clean TiN(100), reaction Ru(tmm)(CO)3 → C7H5O3Ru* + H* (by C-H scission, with the H going to the surface's N; Ru(tmm)(CO)3 = tricarbonyl(trimethylenemethane)ruthenium), 1.16 nm² cell; r2SCAN+rVV10; d_H-N (new bond, product state) 1.04 angstrom
low-density amorphous InGaZnO<sub>4</sub> (5.53 g/cm³), O atom (bonded to 3 In and 1 Ga; 3.01 Å from the defect) at interstitial H (charge +1; as a hydroxyl; nearest metals Ga at 2.3 Å, In at 2.8 Å, In at 2.9 Å, In at 3.2 Å and In at 3.3 Å); HSE06 on r2SCAN geometries (remark: such values missed their lab check; a learned potential made the glass); ¹⁷O quadrupolar coupling constant C_Q 2.95 MHz
the reaction CH2CH* → CH2C* + H* on Ru(10-15); harmonic transition-state theory on r2SCAN+rVV10//rev-vdW-DF2 (remark: the same calculation in rev-vdW-DF2 missed its lab check on barriers); log₁₀ of the forward rate constant k<sub>f</sub> (s⁻¹) at 200 °C 9.6; log₁₀ of the forward rate constant k<sub>f</sub> (s⁻¹) at 300 °C 10.3; log₁₀ of the forward rate constant k<sub>f</sub> (s⁻¹) at 400 °C 10.8; log10 of the reverse rate constant in s⁻¹ at 300 °C, per site at unit coverages 3.5
surface decomposition of CH<sub>2</sub>CHCH<sub>2</sub>* to CH<sub>2</sub>CCH<sub>2</sub>* + H* on the Si termination of NiSi<sub>2</sub>(111); harmonic transition-state theory on RPBE//rev-vdW-DF2; log₁₀ of the forward rate constant k<sub>f</sub> (s⁻¹) at 200 °C 0.0; log₁₀ of the forward rate constant k<sub>f</sub> (s⁻¹) at 300 °C 2.4; log₁₀ of the forward rate constant k<sub>f</sub> (s⁻¹) at 400 °C 4.1; log10 of the reverse rate constant in s⁻¹ at 300 °C, per site at unit coverages 3.6
α-cristobalite SiO2(101) with 4.9 single silanols per nm², MoCl5 adsorbed, 1.63 nm² cell; r2SCAN+rVV10 (remark: includes a surface proton's move); adsorption-induced dipole moment per cell, positive if its positive end points away from the surface -0.43 e Å; ΔZPE for adsorption -0.02 eV; harmonic ΔS of adsorption at 250 °C and 1 bar -207 J/(mol K)
the reaction Mo(CH3NCH2)(N(CH3)2)3* → Mo(N(CH3)2)3* + CH3NCH2* on Mo/N-terminated β-Mo2N(001); rev-vdW-DF2 (remark: this method missed its lab check); E<sub>a</sub> from the adsorbed reactant 0.49 eV
tetragonal (P42/nmc) HfO2 with Y on 6.25% of the cation sites and F on 3.12% of the anion sites, stress-free, one quasi-random Hf30Y2O62F2 cell; GGA-PBEsol (remark: not checked against measurements; the tetragonal cell is distorted, and is tetragonal only on average); min(a<sub>pc</sub>, b<sub>pc</sub>, c<sub>pc</sub>) 5.086 angstrom; intermediate-length cell edge in the pseudocubic setting 5.086 angstrom; longest edge of the pseudocubic cell 5.179 angstrom
Al2O3 on Al0.25Ga0.75N(0001), O atom (bonded to 3 Al at 1.76 to 1.86 Å; 3.2 Å from the defect's centre; 5.2 Å into the amorphous Al2O3 from the interface at the Ga face (0001) of Al0.25Ga0.75N) at an O vacancy (charge +2; 3.9 Å into the amorphous Al2O3 from the interface at the N face (000-1) of Al0.25Ga0.75N) in a stack; HSE (remark: one small model of the interface; the glass has partly ordered; includes a wider rearrangement of the stack; atoms move off their sites); O IAO charge (ground state) -0.90 e
Y/Mo co-substituted Pca2₁ ZrO<sub>2</sub> (Y on 12.5% of cation sites, Mo on 6.25% of cation sites), stress-free, one quasi-random Zr26Y4Mo2O64 cell, uniform polarization reversal with the polar and spacer layers swapping roles; r²SCAN (remark: not checked against measurements); energy barrier to polarisation reversal, ΔE<sub>b</sub> 13.8 meV per formula unit; ΔE between final and initial polarization states, E<sub>final</sub> − E<sub>initial</sub>, with dopants kept on their original sites 3.5 meV per formula unit; ½ΔP on switching, c-axis component 43.7 μC/cm²
gaseous YMe2(OH)⁺, doublet, cation of: hydroxodimethylyttrium; ωB97X-D3(BJ); highest Hirshfeld spin population on one methyl ligand 0.85; Hirshfeld spin on the coordinated OH group 0.00
clean tungsten (110) surface, reaction [C2H5O]* + Mo(NtBu)2(NMe2)2 → NMe2* + [C2H5O]Mo(NtBu)2(NMe2) (Mo(NtBu)2(NMe2)2 = bis(tert-butylimido)bis(dimethylamido)molybdenum) at a full inhibitor layer of ethanol (bound by EtOH → C2H5O* + ½ H2; 6.7 per nm²), less one molecule per cell,, 1.48 nm² cell; r2SCAN+rVV10 (remark: not checked against measurements; a higher saddle may lie on the way; an inhibitor lifts off the surface, over an unknown barrier; an unconfirmed saddle; the reference layer relaxed to a lower form); TS energy relative to separated reactants 2.32 eV; E<sub>a</sub> from the adsorbed state 3.18 eV
non-crystalline Al<sub>2</sub>O<sub>3</sub> with 7.2 surface OH groups per square nanometer, reaction [C6H5S]* + MoO2Cl2 → Cl* + [C6H5S]MoO2Cl at a full inhibitor layer of benzenethiol (bound by PhSH + OH* → C6H5S* + H2O; 2.7 per nm²), less one molecule per cell,, 1.11 nm² cell, gas at 10 Pa; transition-state theory on optB88-vdW//r2SCAN+rVV10 (remark: not checked against measurements; from a constrained structure, not a true saddle; one patch of a glass that a learned potential made; the slab has a lower form; the true top may be higher; with estimated vibrations); Arrhenius activation energy E<sub>a</sub> with the adsorbed state as initial state, T = 400 °C 0.76 eV; common logarithm of the forward reaction rate coefficient (per second, from the adsorbed state) at 400 °C 7.5; log10(k<sub>rev</sub>/s⁻¹) at 400 °C 10.0; log10 γ (γ = reaction probability per collision) at 400 °C -0.4
H at an interstitial site in amorphous In-Ga oxide (In:Ga = 3:1 at. ratio), 180-atom sample no. 8; r2SCAN + transition-state theory (remark: a learned potential made the glass; not checked against measurements); proton/deuteron diffusivity ratio (100 °C) 1.5; proton/deuteron diffusivity ratio (200 °C) 1.5; proton/deuteron diffusivity ratio (300 °C) 1.5; proton/deuteron diffusivity ratio (400 °C) 1.5
reaction MoCp(CO)2(NO)* → MoCp(CO)(NO)* + CO* on Mo(110) precovered with 11.4 H per nm², 1.75 nm² cell; optB88-vdW//rev-vdW-DF2 (remark: the same calculation in rev-vdW-DF2 missed its lab check on clean surfaces' barriers; the barrier may be too high, as the path starts above the reactants' lowest state); transition-state energy referenced to the vapour-phase reactant -3.97 eV; ΔΔE_TS (covered − clean, each vs. gas phase) 1.45 eV
Zn-Si codoped zincblende AlN with 16.7% and 16.7% of the cations replaced, respectively, stress-free, one quasi-random Al32Zn8Si8N48 cell; r2SCAN+rVV10; effective number of nearest neighbors of N 3.7; mean interatomic distance from N to its bonded neighbors 1.868 angstrom
aqueous reaction H2O + [Si(OH)3(OB(OH)3)]⁻ → [B(OH)4]⁻ + Si(OH)4, undissociated molecules at 1 mol/L in pure water, no explicit solvent; PBE0-D3(BJ)/SMD//B3LYP-D4 (remark: checked against only a few measurements); ΔG<sub>rxn</sub> at 25 °C 10.7 kJ/mol